DFT results

Task: estimate the r2SCAN result for Lu2Ga2P2SbAs [P2].
Answer: V/N 23.3 A^3/atom

Q: What does HSE06 give for La6AsP3Se2 [C2] (+2.4% equibiaxial strain in (100))?
A: The V/N is 28.8 A^3/atom.